Simulation summary

* pyrite FeS2, n-type conduction: r²SCAN + spin-orbit coupling (remark: The undoped crystal's own electrons and holes change the coefficient by 10 μV/K or more up to 10¹⁸ per cm³ at 900 K, and the second set's often at heavier doping and lower temperature too. Those values hang on the gap, and on giving electrons and holes the same relaxation time. r2SCAN usually makes a gap too narrow) highest power factor over relaxation time (300 K) 2.6 ×10¹⁰ W/(m K² s), highest power factor over relaxation time (600 K) 7.0 ×10¹⁰ W/(m K² s), highest power factor over relaxation time (900 K) 12 ×10¹⁰ W/(m K² s)
* Na3MoO3N in Pmn21, holes: HSE06 + spin-orbit coupling (remark: The holes are so heavy that they may hop rather than move in bands, which the calculation assumes) highest power factor over relaxation time (300 K) 15 ×10¹⁰ W/(m K² s), highest power factor over relaxation time (600 K) 18 ×10¹⁰ W/(m K² s), highest power factor over relaxation time (900 K) 16 ×10¹⁰ W/(m K² s)